formula; theory; remark; result
a single In adatom on Al(111); transition-state theory on PBEsol with r²SCAN+rVV10's prefactor; "the same calculation in r2SCAN+rVV10 missed its lab check on barriers; only a scale, as the barrier is under 3 kT"; "adatom hop rate per path along the easy diffusion direction at 25 °C 3e+11 s⁻¹; adatom hop rate per path along the easy diffusion direction at 100 °C 3.8e+11 s⁻¹; adatom hop rate per path along the easy diffusion direction at 250 °C 5e+11 s⁻¹; adatom hop rate per path along the easy diffusion direction at 400 °C 5.8e+11 s⁻¹"
a single Ag adatom on monolayer MoS2 under 1.5% of biaxial tension; transition-state theory on rev-vdW-DF2 with r²SCAN+rVV10's prefactor; "the same calculation in r2SCAN+rVV10 missed its lab check on barriers; only a scale, as the barrier is under 3 kT"; "adatom hop rate per path along the easy diffusion direction at 25 °C 9e+10 s⁻¹; adatom hop rate per path along the easy diffusion direction at 100 °C 1.4e+11 s⁻¹; adatom hop rate per path along the easy diffusion direction at 250 °C 2.4e+11 s⁻¹; adatom hop rate per path along the easy diffusion direction at 400 °C 3.2e+11 s⁻¹"
a single Mg adatom on Ir(111); transition-state theory on RPBE with r²SCAN+rVV10's prefactor; the same calculation in r2SCAN+rVV10 missed its lab check on barriers; "adatom hop rate per path along the easy diffusion direction at 25 °C 4.3e+10 s⁻¹; adatom hop rate per path along the easy diffusion direction at 100 °C 1e+11 s⁻¹"
Ni/Nb(110) (single adatom); transition-state theory on RPBE with r²SCAN+rVV10's prefactor; the same calculation in r2SCAN+rVV10 missed its lab check on barriers; "adatom hop rate per path along the easy diffusion direction at 25 °C 620000 s⁻¹; adatom hop rate per path along the easy diffusion direction at 100 °C 1.2e+07 s⁻¹; adatom hop rate per path along the easy diffusion direction at 250 °C 3.6e+08 s⁻¹; adatom hop rate per path along the easy diffusion direction at 400 °C 2.4e+09 s⁻¹"
single copper adatom on silver (111) subjected to 1.5% in-plane biaxial compression; transition-state theory on r²SCAN+rVV10; "not checked against measurements; only a scale, as the barrier is under 3 kT"; "adatom hop rate per path along the easy diffusion direction at 25 °C 1.1e+11 s⁻¹; adatom hop rate per path along the easy diffusion direction at 100 °C 1.9e+11 s⁻¹; adatom hop rate per path along the easy diffusion direction at 250 °C 3.8e+11 s⁻¹; adatom hop rate per path along the easy diffusion direction at 400 °C 5.5e+11 s⁻¹"
a single W adatom on two layers of pseudomorphic Ag on W(110); transition-state theory on RPBE with r²SCAN+rVV10's prefactor; "not checked against measurements; a lower site may have been missed; the adatom is metastable, as it's lower once it enters or rearranges the surface; the added element's arrangement is assumed"; "adatom hop rate per path along the easy diffusion direction at 25 °C 3.9e+08 s⁻¹; adatom hop rate per path along the easy diffusion direction at 100 °C 2.2e+09 s⁻¹; adatom hop rate per path along the easy diffusion direction at 250 °C 1.5e+10 s⁻¹; adatom hop rate per path along the easy diffusion direction at 400 °C 4.4e+10 s⁻¹"
adsorbed Co monomer on a pseudomorphic Ta double layer on Mo(110); transition-state theory on r²SCAN+rVV10; "not checked against measurements; functionals disagree on its spin; the added element's arrangement is assumed"; "adatom hop rate per path along the easy diffusion direction at 25 °C 260000 s⁻¹; adatom hop rate per path along the easy diffusion direction at 100 °C 6.5e+06 s⁻¹; adatom hop rate per path along the easy diffusion direction at 250 °C 2.5e+08 s⁻¹; adatom hop rate per path along the easy diffusion direction at 400 °C 1.9e+09 s⁻¹"
Ta/Rh(110) (single adatom); transition-state theory on r²SCAN+rVV10 with PBEsol's prefactor; "this method missed its lab check on barriers; the adatom is metastable, as it's lower once it enters or rearranges the surface; the slab's magnetism may be an artefact"; "adatom hop rate per path along the easy diffusion direction at 25 °C 1.8e+07 s⁻¹; adatom hop rate per path along the easy diffusion direction at 100 °C 1.8e+08 s⁻¹; adatom hop rate per path along the easy diffusion direction at 250 °C 2.4e+09 s⁻¹; adatom hop rate per path along the easy diffusion direction at 400 °C 1e+10 s⁻¹"
single Y adatom on clean AlN(10-10); transition-state theory on PBEsol with r²SCAN+rVV10's prefactor; the same calculation in r2SCAN+rVV10 missed its lab check on barriers; "adatom hop rate per path along the easy diffusion direction at 25 °C 0.059 s⁻¹; adatom hop rate per path along the easy diffusion direction at 100 °C 38 s⁻¹; adatom hop rate per path along the easy diffusion direction at 250 °C 62000 s⁻¹; adatom hop rate per path along the easy diffusion direction at 400 °C 3.7e+06 s⁻¹"
Si/Ru(10-10) (single adatom); transition-state theory on r²SCAN+rVV10 with PBEsol's prefactor; "this method missed its lab check on barriers; the slab's magnetism may be an artefact"; "adatom hop rate per path along the easy diffusion direction at 25 °C 240 s⁻¹; adatom hop rate per path along the easy diffusion direction at 100 °C 30000 s⁻¹; adatom hop rate per path along the easy diffusion direction at 250 °C 7.7e+06 s⁻¹; adatom hop rate per path along the easy diffusion direction at 400 °C 1.7e+08 s⁻¹"
Sn/Pd(111) (single adatom); transition-state theory on RPBE with PBEsol's prefactor; "the same calculation in r2SCAN+rVV10 missed its lab check on barriers; the slab's magnetism may be an artefact; only a scale, as the barrier is under 3 kT"; "adatom hop rate per path along the easy diffusion direction at 250 °C 1.2e+11 s⁻¹; adatom hop rate per path along the easy diffusion direction at 400 °C 2.2e+11 s⁻¹"
single Sn adatom on clean RuAl(110); transition-state theory on r²SCAN+rVV10 with rev-vdW-DF2's prefactor; "this method missed its lab check on barriers; the program warned about an electronic state; the slab's magnetism may be an artefact"; "adatom hop rate per path along the easy diffusion direction at 25 °C 0.23 s⁻¹; adatom hop rate per path along the easy diffusion direction at 100 °C 110 s⁻¹; adatom hop rate per path along the easy diffusion direction at 250 °C 110000 s⁻¹; adatom hop rate per path along the easy diffusion direction at 400 °C 5.5e+06 s⁻¹"
single adatom of Ir on a one-layer-thick MoTe2 sheet; transition-state theory on r²SCAN+rVV10; "this method missed its lab check on barriers; the prefactor is assumed, and may be tenfold off"; "adatom hop rate per path along the easy diffusion direction at 25 °C 1.5e-07 s⁻¹; adatom hop rate per path along the easy diffusion direction at 100 °C 0.0017 s⁻¹; adatom hop rate per path along the easy diffusion direction at 250 °C 73 s⁻¹; adatom hop rate per path along the easy diffusion direction at 400 °C 29000 s⁻¹"
In/Mg(0001) (single adatom); transition-state theory on PBEsol with r²SCAN+rVV10's prefactor; "the same calculation in r2SCAN+rVV10 missed its lab check on barriers; only a scale, as the barrier is under 3 kT"; "adatom hop rate per path along the easy diffusion direction at 25 °C 6e+11 s⁻¹; adatom hop rate per path along the easy diffusion direction at 100 °C 6.3e+11 s⁻¹; adatom hop rate per path along the easy diffusion direction at 250 °C 6.7e+11 s⁻¹; adatom hop rate per path along the easy diffusion direction at 400 °C 6.9e+11 s⁻¹"
a single Au adatom on Zr(0001); transition-state theory on r²SCAN+rVV10 with PBEsol's prefactor; "this method missed its lab check on barriers; the slab's magnetism may be an artefact; only a scale, as the barrier is under 3 kT"; adatom hop rate per path along the easy diffusion direction at 400 °C 1.1e+11 s⁻¹
single adatom of P on a one-layer-thick MoSe2 sheet; transition-state theory on PBEsol with r²SCAN+rVV10's prefactor; the same calculation in r2SCAN+rVV10 missed its lab check on barriers; "adatom hop rate per path along the easy diffusion direction at 25 °C 1.4e+08 s⁻¹; adatom hop rate per path along the easy diffusion direction at 100 °C 8.8e+08 s⁻¹; adatom hop rate per path along the easy diffusion direction at 250 °C 7e+09 s⁻¹; adatom hop rate per path along the easy diffusion direction at 400 °C 2.2e+10 s⁻¹"